{"formula": "hexagonal BaLiP", "sg": "P63/mmc, No. 194", "xc": "the study of doping limits (r2SCAN+rVV10, against HSE06's band edges)", "n-type doping limit (E_CBM − EF) [eV]": -0.24, "lowest Fermi level attainable by p-type doping, referenced to the VBM [eV]": -0.24, "lower of the n-type and p-type doping limits [eV]": -0.24}